First-principles data

Formula & System & Theory & Remark & Result \\
\hline
amorphous In-Ga-Zn oxide (In:Ga:Zn = 1:1:2) & O vacancy (charge +1; the missing O was bonded to 1 In and 2 Ga; nearest metals Ga at 1.8 Å, Ga at 1.8 Å, In at 2.3 Å, Zn at 3.1 Å and Ga at 3.4 Å) & r²SCAN & not checked against measurements; a learned potential made the glass; this form is never the stable one in HSE06 & standard deviation of the full EPR spectrum due to In, Ga and H hyperfine splittings 39.8 mT; rms width of the whole ESR spectrum from In, Ga and H hyperfine coupling with the dominant nucleus omitted 19.1 mT; spin-density participation ratio normalised to a cell of about 160 atoms 0.066 \\
InGaZnO$_{4}$ in the amorphous phase & O vacancy (charge +1; the missing O was bonded to 2 Ga and 1 Zn; nearest metals Ga at 1.8 Å, Ga at 1.8 Å, Zn at 2.4 Å, Ga at 3.9 Å and In at 3.9 Å) & r²SCAN & not checked against measurements; a learned potential made the glass; this form is never the stable one in HSE06 & standard deviation of the full EPR spectrum due to In, Ga and H hyperfine splittings 40.9 mT; rms width of the whole ESR spectrum from In, Ga and H hyperfine coupling with the dominant nucleus omitted 23.4 mT; spin-density participation ratio normalised to a cell of about 170 atoms 0.053 \\
In-Zn-O in the amorphous phase (In:Zn at. ratio 2:1) & interstitial H (charge 0; as H on metal; nearest metals Zn at 1.8 Å, Zn at 1.9 Å, Zn at 2.4 Å, In at 2.6 Å and In at 2.9 Å) & HSE06 on r2SCAN geometries & not checked against measurements; a learned potential made the glass; the structure isn't a minimum in HSE06; this form is never the stable one in HSE06 & standard deviation of the full EPR spectrum due to In, Ga and H hyperfine splittings 18.5 mT; rms width of the whole ESR spectrum from In, Ga and H hyperfine coupling with the dominant nucleus omitted 8.8 mT; spin-density participation ratio normalised to a cell of about 170 atoms 0.035 \\
amorphous In-Ga-Zn-O (In:Ga:Zn = 1:1:4) & interstitial H (charge 0; as H on metal; nearest metals Zn at 1.8 Å, Zn at 1.9 Å, Zn at 2.9 Å, Zn at 2.9 Å and Ga at 3.2 Å) & r²SCAN & not checked against measurements; a learned potential made the glass; this form is never the stable one in HSE06 & standard deviation of the full EPR spectrum due to In, Ga and H hyperfine splittings 14.5 mT; rms width of the whole ESR spectrum from In, Ga and H hyperfine coupling with the dominant nucleus omitted 1.3 mT; spin-density participation ratio normalised to a cell of about 160 atoms 0.032 \\
amorphous In-Ga-Zn-O (In:Ga:Zn = 1:2:1) & O vacancy holding one H (charge 0; as H on metal; the missing O was bonded to 1 In and 2 Zn; nearest metals Zn at 1.8 Å, Zn at 1.8 Å, In at 2.6 Å, Ga at 3.3 Å and Ga at 3.7 Å) & r²SCAN & not checked against measurements; a learned potential made the glass; this form is never the stable one in HSE06 & standard deviation of the full EPR spectrum due to In, Ga and H hyperfine splittings 832.0 mT; rms width of the whole ESR spectrum from In, Ga and H hyperfine coupling with the dominant nucleus omitted 7.7 mT; spin-density participation ratio normalised to a cell of about 170 atoms 0.026 \\
amorphous In-Zn oxide (In:Zn = 1:1) & O vacancy (charge +1; the missing O was bonded to 3 In and 1 Zn; nearest metals Zn at 1.8 Å, In at 2.1 Å, In at 2.1 Å, In at 2.9 Å and In at 3.1 Å) & HSE06 on r2SCAN geometries & not checked against measurements; a learned potential made the glass; it may ionize in a larger cell; this form is never the stable one in HSE06 & standard deviation of the full EPR spectrum due to In, Ga and H hyperfine splittings 172.1 mT; rms width of the whole ESR spectrum from In, Ga and H hyperfine coupling with the dominant nucleus omitted 12.5 mT; spin-density participation ratio normalised to a cell of about 160 atoms 0.067 \\
amorphous In-Ga-Zn-O (In:Ga:Zn = 5:1:6) & O vacancy holding one H (charge 0; with one electron trapped on metals) & r²SCAN & not checked against measurements; a learned potential made the glass; such forms are almost never the stable ones; most sites may ionize in a larger cell; some sites aren't minima in HSE06 & rms width of the whole ESR spectrum from In, Ga and H hyperfine splittings (mean of 6 sites) 228.3 mT; rms width of the whole ESR spectrum from In, Ga and H hyperfine splittings (smallest of 6 sites) 47.0 mT; σ of the entire EPR pattern (In, Ga and H hfs), max of 6 sites 478.1 mT; 1σ scatter over 6 sites in the square root of the second central moment of the full ESR spectrum from In, Ga and H hyperfine splittings 163.6 mT \\
amorphous Ga-Zn oxide (Ga:Zn = 1:2) & O vacancy holding one H (charge 0; as H on metal; the missing O was bonded to 1 Ga and 2 Zn; nearest metals Zn at 1.4 Å, Zn at 2.0 Å, Ga at 2.6 Å, Ga at 3.2 Å and Zn at 3.5 Å) & LAK on r2SCAN geometries & not checked against measurements; a learned potential made the glass; this form is never the stable one in HSE06 & standard deviation of the full EPR spectrum due to In, Ga and H hyperfine splittings 56.6 mT; rms width of the whole ESR spectrum from In, Ga and H hyperfine coupling with the dominant nucleus omitted 0.7 mT; spin-density participation ratio normalised to a cell of about 160 atoms 0.048 \\
amorphous In-Ga-Zn-O (In:Ga:Zn = 1:3:6) & O vacancy (charge +1; the missing O was bonded to 1 In, 2 Ga and 1 Zn; nearest metals Ga at 1.7 Å, Zn at 2.2 Å, In at 2.6 Å, Ga at 2.8 Å and Ga at 3.1 Å) & LAK on r2SCAN geometries & not checked against measurements; a learned potential made the glass; this form is never the stable one in HSE06 & standard deviation of the full EPR spectrum due to In, Ga and H hyperfine splittings 95.5 mT; rms width of the whole ESR spectrum from In, Ga and H hyperfine coupling with the dominant nucleus omitted 6.6 mT; spin-density participation ratio normalised to a cell of about 150 atoms 0.043 \\
amorphous In-Ga-Zn-O (In:Ga:Zn = 4:1:1) & O vacancy holding one H (charge 0; as H on metal; the missing O was bonded to 3 In and 1 Zn; nearest metals In at 1.9 Å, Ga at 1.9 Å, In at 2.5 Å, In at 3.0 Å and Zn at 3.0 Å) & r²SCAN & not checked against measurements; a learned potential made the glass; the structure isn't a minimum in HSE06; it may ionize in a larger cell; this form is never the stable one in HSE06 & standard deviation of the full EPR spectrum due to In, Ga and H hyperfine splittings 134.3 mT; rms width of the whole ESR spectrum from In, Ga and H hyperfine coupling with the dominant nucleus omitted 46.7 mT; spin-density participation ratio normalised to a cell of about 170 atoms 0.053 \\
amorphous In-Ga-Zn-O (In:Ga:Zn = 1:4:1) & O vacancy (charge +1; the missing O was bonded to 1 In and 2 Ga; nearest metals Ga at 1.7 Å, Ga at 2.2 Å, In at 2.5 Å, Ga at 3.1 Å and Ga at 3.4 Å) & LAK on r2SCAN geometries & not checked against measurements; a learned potential made the glass; this form is never the stable one in HSE06 & standard deviation of the full EPR spectrum due to In, Ga and H hyperfine splittings 104.7 mT; rms width of the whole ESR spectrum from In, Ga and H hyperfine coupling with the dominant nucleus omitted 5.1 mT; spin-density participation ratio normalised to a cell of about 170 atoms 0.028 \\
amorphous In-Ga-Zn-O (In:Ga:Zn = 1:3:2) & O vacancy (charge +1; the missing O was bonded to 2 Ga and 2 Zn; nearest metals Zn at 1.4 Å, Ga at 1.8 Å, Zn at 2.3 Å, Ga at 2.3 Å and Ga at 3.4 Å) & LAK on r2SCAN geometries & not checked against measurements; a learned potential made the glass; this form is never the stable one in HSE06 & standard deviation of the full EPR spectrum due to In, Ga and H hyperfine splittings 95.3 mT; rms width of the whole ESR spectrum from In, Ga and H hyperfine coupling with the dominant nucleus omitted 4.8 mT; spin-density participation ratio normalised to a cell of about 170 atoms 0.039 \\